Calculated properties

| Formula | Symmetry | Case | Theory | Energy in BEEF-vdW above the mixture of its competing phases [meV per atom] |
|---|---|---|---|---|
| Hg2Sr3 | P4/mbm | compare: mixture | BEEF-vdW against the same mixture relaxed again | -9 |